Simulation summary

Within rev-vdW-DF2, a single Nb-for-Ti substitution 4.7 Å under the terminating Si plane of C54 TiSi₂(111) (axis convention a < b < c) (remark: the clean surface is partly reconstructed; run without spin, though it may be magnetic) is found to have a distance from Nb to the nearest Ti of 3.18 Å.